compound  space group  case  functional  remark  surface formation energy [J/m^2]
GaAgO₂  Pna2₁  (100)-oriented surface, 8.2 Å thick film  r2SCAN+rVV10  doubtful: it includes the strain energy of another functional's geometry  1.15
B₂PSb  R3m  (112̄0)-oriented surface, 8.6 Å thick film  HSE06 hybrid DFT  doubtful: it includes the strain energy of another functional's geometry  1.25
Al₂Ga₂Mg  I4/mmm  (100)-oriented surface, 6.2 Å thick film  rMS-RPBEl  doubtful: it includes the strain energy of another functional's geometry  0.80
AlCoRh₂  Fm3̄m  (110)-oriented surface, 8.3 Å thick film  rMS-RPBEl  doubtful: it includes the strain energy of another functional's geometry  2.01
Hf2Zr3Rh3  Immm  (100) surface, 6.8 Å film  r2SCAN meta-GGA  doubtful: it includes the strain energy of another functional's geometry  2.14
GeSi2O6  C2/c  (010) surface, 11.1 Å film  HSE06 hybrid DFT  -  2.04
Sn₄Co  P4/nbm  (101)-oriented surface, 8.3 Å thick film  PET-OMat-S (machine-learned potential)  -  0.54
AgLaOSe  P4/nmm  (100)-oriented surface, 8.2 Å thick film  r2SCAN+D4  -  1.01